Free holes in ordered HgTe0.8Se0.2 (R3m) was studied in r²SCAN with spin–orbit coupling (remark: The undoped crystal's own electrons and holes change the coefficient by 10 μV/K or more up to 10¹⁹ per cm³ at 300 K, up to 10²⁰ at 600 K and up to 10²⁰ at 900 K, and the second set's often at heavier doping and lower temperature too. Those values, of which some even have their sign reversed, hang on the overlap, and on giving electrons and holes the same relaxation time. r2SCAN can close a real gap. HSE06 gives these bands no gap), where its highest power factor over relaxation time (with a coefficient of at least 100 microvolt per K, 600 K) equals 9.6 ×10¹⁰ W/(m K² s) and its highest power factor over relaxation time (with a coefficient of at least 100 microvolt per K, 900 K) equals 18 ×10¹⁰ W/(m K² s).